We ran HSE06 on the (100) surface of TiRhPtAu [I-4m2] (5.9 Å thick film) and found that its calculated band gap is 0.0 eV. When CoGaSn [Ima2] is calculated with LDA, the calculated band gap is 0.0 eV. We ran r2SCAN on the (110) surface of Ti5Ni3 [P4/mmm] (8.4 Å thick film) and found that its calculated band gap is 0.0 eV. When the (110) surface of MnCo3B2 [Fmm2] (3.6 Å thick film) is calculated with PBEsol+DMFT, the calculated band gap is 0.0 eV.